Calculated properties

- NaGaAs4 (space group No. 62): r2SCAN+rVV10 theoretical band gap 0.54 eV
- PtSe (space group No. 135): HSE theoretical band gap 1.31 eV
- BiRhTe (space group No. 198): HSE theoretical band gap 0.38 eV
- NbVO5 (space group No. 8): DD-r2SCANH with spin-orbit coupling theoretical band gap 3.72 eV
- BaAg4Al4 (space group No. 97): r²SCAN theoretical band gap 0.00 eV
- Cs2MgSn (space group P63/mmc): r2SCAN+rVV10 (remark: without spin-orbit coupling) theoretical band gap 0.07 eV
- ordered ZnSe0.5S0.5 (space group No. 115): G0W0 with spin-orbit coupling theoretical band gap 3.00 eV
- LiTaOsSn (space group No. 216): r2SCAN+rVV10 theoretical band gap 0.83 eV